Computed values

K4ZrTe4 in P42/nmc by HSE06 -> calculated band gap 2.93 eV